Simulation summary

| Crystal | Symmetry | System | Method | Remark | Result | observed |
|---|---|---|---|---|---|---|
| HfMo3CN3 | Amm2 | - | SevenNet-l3i5 (machine-learned potential) | doubtful: it relaxed to a cell whose proportions differ from the given one's by over 8% | average volume per atom 11.2 Å3/atom | - |
| ilmenite-type LN | R-3 | -0.5% equibiaxial strain in (0001) | HSE06 | - | calculated band-gap energy 5.51 eV | unstrained LiNbO3 (trigonal, R3c): band gap 4.2 eV (single crystal) |
| ordered Cd0.6Zn0.4Se0.6S0.2Te0.2 | Cm | +1% uniaxial deformation along [010] | PBEsol | - | average volume per atom 26.0 Å3/atom | - |
| Mg4SnGeO8 | F-43m | - | PBEsol | - | CBM effective mass 0.29 mₑ | - |